{"compound": "Pb4SSe2Te", "space_group": "P2/m", "method": "BEEF-vdW", "computed widest band gap in the vicinity of the Fermi level [eV]": 0.326, "computed HOMO-LUMO gap [eV]": 0.326}